DFT results

crystal & space group & functional & NN Ni–Ni separation [angstrom] & Ni–Ag nearest-neighbor distance [angstrom] & La–Ni nearest-neighbor distance [angstrom] \\
\hline
LaNiAg & Cmcm, no. 63 & DFT (r2SCAN) & 2.42 & 2.87 & 2.92 \\